DFT results

With hybrid DFT (HSE06), we obtain for KBa2Zn3F12 in R-3m a calculated bandgap of 0.17 eV. With r2SCAN+SOC, we obtain for mobile holes (h⁺) in monoclinic Nb₂PdS₅ (niobium palladium sulfide) in C2/m, #12 (remark: The undoped crystal's own electrons and holes change the coefficient by 10 μV/K or more up to 10²¹ per cm³ at 300 K, up to 10²¹ at 600 K and up to 10²¹ at 900 K, and the second set's often at heavier doping and lower temperature too. Those values, of which some even have their sign reversed, hang on the overlap, and on giving electrons and holes the same relaxation time. r2SCAN can close a real gap) a peak relaxation-time-normalized power factor at 900 K of 0.15 ×10¹⁰ W/(m K² s). With r2SCAN+rVV10, we obtain for monoclinic Ag₂ZnSnTeS₃ in Cm, #8 a root-mean-square displacement of Ag along one axis at 298 K of 0.183 Å, a root-mean-square displacement of Zn along one axis at 298 K of 0.132 Å, a root-mean-square displacement of Sn along one axis at 298 K of 0.113 Å, a root-mean-square displacement of Te along one axis at 298 K of 0.128 Å and a root-mean-square displacement of S along one axis at 298 K of 0.128 Å. With r2SCAN with HSE06 band edges, we obtain for the Bᵢ defect in tetragonal lithium metaborate (remark: further charges may be stable) a (+/3+) CTL above the VBM of 3.54 eV, a (+/3+) CTL below the CBM of 5.67 eV, a (-/+) CTL above the VBM of 5.69 eV, a (-/+) CTL below the CBM of 3.52 eV, a (2-/-) CTL above the VBM of 7.34 eV and a (2-/-) CTL below the CBM of 1.88 eV. Calculations on Ir-193 Mossbauer data on orthorhombic intermetallic Zr₃IrCu₂ in Cmmm, #65 with DFT (r2SCAN) yield a QS(Ir) of 1.86 mm/s, a Vzz at the Ir nucleus of 11.5 ×10²¹ V/m² and a ηQ(Ir) of 0.53. With DFT (r2SCAN), we obtain for tetragonal ordered In₂.₅Ga₀.₅S₄ in I-4, #82 a root-mean-square displacement of In along one axis at 298 K of 0.131 Å, a root-mean-square displacement of Ga along one axis at 298 K of 0.123 Å and a root-mean-square displacement of S along one axis at 298 K of 0.126 Å. Calculations on tetragonal intermetallic FeGaAl in I4mm, #107 with r2SCAN+SOC yield a magnetic anisotropy energy density of 0.030 MJ/m³ and a magnetic anisotropy ΔE of 0.0073 meV per magnetic atom. Calculations on tetragonal intermetallic RhPt₉Cu₂ in P4/mmm, #123 with r2SCAN+SOC yield a magnetic anisotropy energy density of 2.14 MJ/m³ and a magnetic anisotropy ΔE of 2.3 meV per magnetic atom. Calculations on rhombohedral CuAuF₆ (copper gold fluoride) in R-3, #148 (at 300 K) with DFT (r2SCAN) yield a κ_lat (a axis) of 5.8 W/(m K), a b-axis lattice thermal conductivity of 5.8 W/(m K) and a c-axis lattice thermal conductivity of 9.0 W/(m K). Calculations on Ir-193 Mossbauer data on hexagonal intermetallic Nb₂Cr₃Ir in P6₃/mmc, #194 with DFT (r2SCAN) yield a QS(Ir) of -1.96 mm/s, a Vzz at the Ir nucleus of -12.5 ×10²¹ V/m² and a ηQ(Ir) of 0.30. Calculations on Y3PtAu2In3 in P-62m with DFT (r2SCAN) yield a Vzz at the Pt nucleus of 14.8 ×10²¹ V/m², a ηQ(Pt) of 0.00, a Vzz at the Au nucleus of 26.2 ×10²¹ V/m² and a ηQ(Au) of 0.00. Calculations on interstitial O in AuAsO4 in C2/c with r2SCAN with HSE06 band edges yield a (-/0) CTL below the CBM of 0.76 eV. Calculations on tetragonal Ni₇SnP₂ (nickel tin phosphide) in I4/mmm, #139 with DFT (r2SCAN) (remark: metallic, and in good metals electrons carry most of the heat) yield a ratio of bulk modulus to shear modulus of 2.64, a longitudinal acoustic velocity of 5.97 km s⁻¹, a transverse speed of sound of 2.99 km s⁻¹, a Debye sound velocity vD of 3.36 km s⁻¹, a ΘD of 436 K and a minimal lattice thermal conductivity (k_min) of 1.3 W/(m K). With r2SCAN+rVV10 shifted to the HSE06 gap, we obtain for monoclinic CuOsBr₆ (copper osmium bromide) in C2/m, #12 an absorption coefficient at 589 nm from direct transitions of 16 per μm. Calculations on I-42d ZnSnP₂(100) with a P-4m2 Ga₂AsP(001) [zincblende (100)] overlayer, coincidence cell 4 with r2SCAN+rVV10 with HSE06 band edges (remark: not checked against measurements) yield a barrier height for holes going from Ga₂AsP to ZnSnP₂ of 0.14 eV and a barrier height for electrons going from ZnSnP₂ to Ga₂AsP of 0.18 eV. With r2SCAN+rVV10, we obtain for monoclinic Tl₂MgPaSe₄ (thallium magnesium protactinium selenide) in P2/m, #10 a Vzz at the Mg nucleus of 0.36 ×10²¹ V/m², a ηQ(Mg) of 0.84, a magnitude of the Mg quadrupole coupling constant of 1.72 MHz and a highest zero-field quadrupole resonance frequency of the Mg nuclei of 0.468 MHz.